Calculated properties

When GaNiY2 [P4/mmm] is calculated with r2SCAN, the D(EF) is 0.49 per eV per atom.
We ran r2SCAN on Ag2GeSe4Y [Cm] and found that its D(EF) is 0.31 per eV per atom.
We ran r2SCAN on 3R-CaGe2 [R-3m] and found that its D(EF) is 0.15 per eV per atom.
When Au4HgP10 [R3m] is calculated with r2SCAN, the D(EF) is 0.44 per eV per atom.
We ran r2SCAN on In2Pt5Rh [Pbam] and found that its D(EF) is 0.83 per eV per atom.
When GaPtSc [Pnma] is calculated with r2SCAN, the D(EF) is 0.43 per eV per atom.
We ran r²SCAN+U on Ba4MnTa3O12 [Im-3m] and found that its D(EF) is 0.17 per eV per atom.
When P2Rh3 [P-4m2] is calculated with r2SCAN, the D(EF) is 0.44 per eV per atom.
When Te3Ti2 [R-3c] is calculated with r²SCAN+rVV10, the D(EF) is 0.41 per eV per atom.
We ran r2SCAN on Hf5Zn [P4/mmm] and found that its D(EF) is 1.12 per eV per atom.
When LaNpP4Sr2 [P2/m] is calculated with r²SCAN+rVV10, the D(EF) is 0.23 per eV per atom.
We ran r2SCAN on N2TaY [Pnma] and found that its D(EF) is 0.10 per eV per atom.
When BiMnO6Sb [P42nm] is calculated with r²SCAN+U, the D(EF) is 0.16 per eV per atom.
When Ga2InMg9 [P4/mmm] is calculated with r2SCAN, the D(EF) is 0.39 per eV per atom.
When InLaMg2 [P4/mmm] is calculated with r2SCAN, the D(EF) is 0.60 per eV per atom.
When AlCuSr [C2/m] is calculated with r2SCAN, the D(EF) is 0.50 per eV per atom.
We ran r2SCAN on HfNi2Si [P63/mmc] and found that its D(EF) is 0.66 per eV per atom.
When Ga2IrLaRh [P4/nmm] is calculated with r2SCAN, the D(EF) is 0.44 per eV per atom.
We ran r2SCAN on Co2HoIn [Pmma] and found that its D(EF) is 0.54 per eV per atom.
We ran r2SCAN on Ca2Pd3Au9 [C222] and found that its D(EF) is 0.21 per eV per atom.
When Ca2PdRh4Sb3 [P-4m2] is calculated with r2SCAN, the D(EF) is 0.67 per eV per atom.
When Ca3In2Rh [C2/c] is calculated with r2SCAN, the D(EF) is 0.42 per eV per atom.
When AuInMgRh [P4mm] is calculated with r2SCAN, the D(EF) is 0.34 per eV per atom.
When C3HfNb2 [Immm] is calculated with r2SCAN, the D(EF) is 0.29 per eV per atom.